Computed values

low-density non-crystalline InGaZnO$_{4}$ (mass density 4.75 g/cm³), O atom (of a hydroxyl; neighbours Ga at 1.87 Å (which has 4 O), In at 2.19 Å (6 O), In at 2.60 Å (5 O); H at 0.993 Å; 0.99 Å from the defect) at interstitial H (charge +1; as a hydroxyl; nearest metals Ga at 2.3 Å, Ga at 2.6 Å, In at 2.7 Å, Ga at 2.9 Å and Ga at 3.1 Å), 1 eV broadening applied, energy calibrant: measured ZnO peak | r²SCAN with half a core hole (remark: such values missed their lab check; a learned potential made the glass; includes a lasting rearrangement of the glass) | O K-edge absorption onset at a cross section of 0.25 Mb: 533.78 eV | intensity-weighted mean energy of the O K-edge absorption (528–548 eV): 540.54 eV | O K-edge XAS peak position (1st of 3 peaks): 535.1 eV | absorption peak position E$_{peak}$ at the O K edge (peak 2 of 3): 537.4 eV | O K-edge absorption peak energy (3rd of 3 peaks): 541.3 eV